| Compound | Space group | Method | ε′(633 nm) | ε″(633 nm) |
|---|---|---|---|---|
| MgPt3Zn2 | Cmmm | r2SCAN | -6.4 | 16 |
| Ca2RhCu2 | Immm | r2SCAN | -3.4 | 15 |